With r2SCAN (VASP, relaxed), we obtain for As for Si in plane 2 (site 1, with 1 Ti and 4 Si as neighbours) at a contact of amorphous Ti0.50Si0.50 on Si, sample 7 a segregation energy from the bulk of -0.23 eV, a shift of the electron barrier of -0.202 eV and a volume added by the dopant of 1.88 Å³.
Calculations on O/Ir(111) (10 L O2 at 450 K) with r2SCAN (VASP) yield an adsorption energy of the last O atoms of -1.68 eV and a mean O adsorption energy of -1.67 eV.